## Mg6IrZn (I4/mmm)
TM results
density of states within about 0.4 eV of the Fermi level: 0.323 states/eV per atom

## LuTi7Co8 (Fd-3m), far pair
DFT (PBEsol) results
density of states within about 0.4 eV of the Fermi level: 1.064 states/eV per atom
spin polarisation near the Fermi level: 8.42 %
largest spin moment on one atom: 0.779 μB
interaction energy of the pair (negative for attraction): 0.202 eV

## C15 NbCo2 (Fd-3m), Li substituting for Nb, 1 in 8
r2SCAN meta-GGA results
density of states within about 0.4 eV of the Fermi level: 1.036 states/eV per atom
spin polarisation near the Fermi level: -16.29 %

## LaY5PSb5 (Cm)
TM results
density of states within about 0.4 eV of the Fermi level: 0.173 states/eV per atom

## CaPtAs (P-6m2), v_As^0, 24 atoms/cell
r2SCAN meta-GGA results
remark: doubtful
density of states within about 0.4 eV of the Fermi level: 0.447 states/eV per atom

## WIr2Rh (Amm2)
r²SCAN+D3(BJ)-ATM results
density of states within about 0.4 eV of the Fermi level: 0.591 states/eV per atom

## LaScZn4 (F-43m), v_Zn^0, 24 atoms/cell
rev-vdW-DF2 results
density of states within about 0.4 eV of the Fermi level: 0.774 states/eV per atom

## TiHf2NbC4 (P2/m)
TM results
density of states within about 0.4 eV of the Fermi level: 0.243 states/eV per atom

## MoCr4Ir (F-43m), Co_Ir, site fraction 1/4
r2SCAN meta-GGA results
remark: doubtful: the cell isn't fully relaxed
density of states within about 0.4 eV of the Fermi level: 0.943 states/eV per atom
spin polarisation near the Fermi level: -7.67 %
net spin moment of the cell: 1.653 μB
largest spin moment on one atom: 1.740 μB

## RuCo4Ag3 (P1)
r2SCAN meta-GGA results
remark: doubtful: it relaxed to a cell whose proportions differ from the given one's by over 8%
density of states within about 0.4 eV of the Fermi level: 0.723 states/eV per atom
spin polarisation near the Fermi level: -57.62 %
largest spin moment on one atom: 2.072 μB

## CaNiN (P4_2/mmc), Co_Ni, site fraction 1/8
DFT (PBEsol) results
density of states within about 0.4 eV of the Fermi level: 0.480 states/eV per atom
spin polarisation near the Fermi level: -1.24 %
largest spin moment on one atom: 0.510 μB

## Ca3LaNi8 (R3m)
r2SCAN meta-GGA results
density of states within about 0.4 eV of the Fermi level: 0.748 states/eV per atom

## rhombohedral La2CoMnO6
DFT (PBEsol) results
density of states within about 0.4 eV of the Fermi level: 0.417 states/eV per atom
spin polarisation near the Fermi level: -59.92 %
largest spin moment on one atom: 2.635 μB

## CaPd4Ga6 (P-6m2), Al_Ga (11-fold site), 16.7% Al doping
HSE03 results
density of states within about 0.4 eV of the Fermi level: 0.312 states/eV per atom

## Pt5Al (P4/mmm)
r2SCAN meta-GGA results
density of states within about 0.4 eV of the Fermi level: 0.935 states/eV per atom

## Zr4NbZn3 (P4/mmm)
WC results
density of states within about 0.4 eV of the Fermi level: 0.863 states/eV per atom